Computed values

| crystal | symmetry | system | functional | remark | result |
|---|---|---|---|---|---|
| bare amorphous InGaZnO4 | - | surface Ga atom (bonded to 3 O, and to O of the adsorbate; 2.0 Å below the adsorbate-free surface's top heavy atom) beside intact adsorbed hexafluoroacetylacetone (enol), coverage 0.86 per nm² | r2SCAN on r2SCAN+rVV10 geometries | one small patch, and a learned potential made the glass; at best metastable, as a reacted form is lower; a bond of the surface opens | ground-state QTAIM charge of Ga 1.87 e; Bader charge of Ga with the core hole (hole charge included) 2.25 e |
| wurtzite gallium mononitride | - | H–vacancy defect pair (H_i–V_N), charge 0 | r2SCAN | the vacancy's electrons may be shared out unevenly | net atomic charge from Bader analysis for one Ga atom 3.2 Å from the center of the defect 1.62 e; average net Bader charge of 2 nitrogen atoms at a distance of 3.3 Å from the defect centre -1.60 e; average net Bader charge of 2 nitrogen atoms at a distance of 3.7 Å from the defect centre -1.61 e; net atomic charge from Bader analysis for one N atom 3.9 Å from the center of the defect -1.61 e; net atomic charge from Bader analysis for one Ga atom 5.5 Å from the center of the defect 1.62 e |
| ZB gallium monoarsenide | - | Sb atom occupying a Ga lattice site (Sb_Ga), charge +2, atom: Ga with 4 As at 2.44 to 2.50 Å, 4.1 Å from the defect | r2SCAN | - | Ga Bader charge q (ground state) 0.66 e; Bader charge difference Δq of Ga (defective minus pristine crystal) -0.01 e |
| beta-Ga2O3 | C2/m | Ge on Ga's site next to a vacancy of O, charge +1, on the O site with 3 Ga at 1.84 to 1.94 Å and the Ga site with 4 O at 1.84 to 1.87 Å, atom: Ga with 3 O at 1.84 to 1.87 Å and 1 Ge at 2.58 Å, 1.7 Å from the defect | r2SCAN | - | Ga Bader charge q (ground state) 1.61 e; Bader charge difference Δq of Ga (defective minus pristine crystal) -0.30 e |